| formula | method | remark | activation energy for W vacancy migration along [1-10] [eV] | activation energy for W vacancy migration along [11-2] [eV] | self-interstitial migration barrier along [1-10] (W) [eV] | self-interstitial migration barrier along [11-2] (W) [eV] |
|---|---|---|---|---|---|---|
| W self-diffusion along the Σ3 (111)[1-10] symmetric tilt grain boundary in bcc W | RPBE | the same calculation in r2SCAN missed its lab check | 0.44 | 0.44 | 1.49 | 1.49 |